First-principles data

stannite copper cadmium tin selenide, manganese incorporated on the copper sublattice, dopant: Mn, 10%; HSE (remark: doubtful: the moment doesn't fit the electron count, so bands are partly filled on this k-mesh); theoretical widest band gap in the vicinity of the Fermi level: 0.485 eV; theoretical energy separation between the highest filled and lowest empty states: 0.000 eV; total magnetization of the cell: 4.75 μ_B; maximum atom-resolved spin moment: 4.454 μ_B [experiment: undoped Cu2CdSnSe4 (tetragonal, I-42m): band gap = 0.89 eV]
zirconium molybdate (space group #15), scandium incorporated on the zirconium sublattice, substitution level 1/4; EV93; theoretical widest band gap in the vicinity of the Fermi level: 3.079 eV; theoretical energy separation between the highest filled and lowest empty states: 0.000 eV
NbTe2, Fe substituting for Nb in a sheet, 1 in 12; HSE (remark: doubtful: the cells may be in different spin or electronic states, so their differences needn't come from the stated change); theoretical widest band gap in the vicinity of the Fermi level: 0.404 eV; theoretical energy separation between the highest filled and lowest empty states: 0.404 eV; total magnetization of the cell: 8.999 μ_B
Ca3SiO5 (space group P63mc); r2SCAN+D3(BJ); theoretical widest band gap in the vicinity of the Fermi level: 3.460 eV; theoretical energy separation between the highest filled and lowest empty states: 3.460 eV
Ge9Si5 (space group #8), phosphorus incorporated on the silicon sublattice (site 2 of 5), substitution level 1/15; HSE; theoretical widest band gap in the vicinity of the Fermi level: 0.965 eV; theoretical energy separation between the highest filled and lowest empty states: 0.000 eV
ScInAlN3 (scandium indium aluminum nitride) (space group #156), neutral missing aluminum atom (site 1 of 2), supercell size: 36 atoms; HSE; theoretical widest band gap in the vicinity of the Fermi level: 1.584 eV; total magnetization of the cell: 1 μ_B; maximum atom-resolved spin moment: 0.389 μ_B
BeCd2HgTe4 (beryllium cadmium mercury telluride) (space group #25); SCAN+rVV10; theoretical widest band gap in the vicinity of the Fermi level: 0.664 eV; theoretical energy separation between the highest filled and lowest empty states: 0.664 eV
ScBi2SbSe6, P substituting for Se (site 2 of 6) in a sheet, 1 in 24; HSE; theoretical widest band gap in the vicinity of the Fermi level: 1.210 eV; theoretical energy separation between the highest filled and lowest empty states: 0.000 eV